Calculated properties

CsGdRu4Si4 (P4/mmm)
functional: r²SCAN
remark: the magnetic order is undecided
largest site-resolved magnetic moment: 7.05 μ_B
J_s: 0.00 T
Fermi-level spin polarization magnitude: 0.00 %
min(E_non-FM) − E_FM: -1 meV per magnetic atom